PBEsol gives Cr$_{2}$VO$_{4}$ in Fd-3m, #227 a unit-cell parameter a of 8.351 Å.
PBE gives GaAl$_{6}$As$_{7}$ in Cm, #8 a unit-cell parameter a of 7.024 Å, a cell length b of 4.055 Å and a unit cell dimension c of 23.29 Å.
PBEsol predicts that arsenic at the sulfur position (AsS) in Be$_{5}$O$_{4}$S in R3m, #160 (sublattice concentration 1/4) has a unit-cell parameter a of 2.828 Å, a unit cell dimension c of 35.54 Å, an average distance from the dopant site to its 4 nearest neighbors of 2.081 Å and a ΔV/V (per-atom volumes) of 0.273 %.
r2SCAN+D3(BJ) gives N substituting for S (site 4 of 4) in TaMo3S8 in P-6m2 (4.17% N) a unit-cell parameter a of 3.199 Å, a unit cell dimension c of 24.61 Å, an average distance from the dopant site to its 3 nearest neighbors of 2.017 Å and a ΔV/V (per-atom volumes) of -0.554 %.
PBEsol gives TiSi in Cmmm a unit-cell parameter a of 3.635 Å, a cell length b of 4.110 Å and a unit cell dimension c of 3.789 Å.
r²SCAN predicts that zinc at the aluminum position (ZnAl) (site 4 of 4) in InAl$_{2}$Sb$_{3}$ in P1, #1 (sublattice concentration 1/8) has a unit-cell parameter a of 4.415 Å, a cell length b of 7.722 Å, a unit cell dimension c of 11.80 Å, an average distance from the dopant site to its 4 nearest neighbors of 2.652 Å and a ΔV/V (per-atom volumes) of -0.519 %.
PBEsol gives Sb substituting for As in Ag3AsS3 in R3c (1 in 4) a unit-cell parameter a of 10.68 Å, a unit cell dimension c of 8.802 Å, an average distance from the dopant site to its 3 nearest neighbors of 2.491 Å and a ΔV/V (per-atom volumes) of 1.253 %.
PBE predicts that LaIr2As2 in P4/nmm has a unit-cell parameter a of 4.329 Å, a unit cell dimension c of 10.13 Å, a crystal density of 11.77 g/cm³, an average nearest-neighbor distance ⟨d$_{NN}$⟩ of 2.651 Å and a minimum nearest-neighbour distance of 2.462 Å.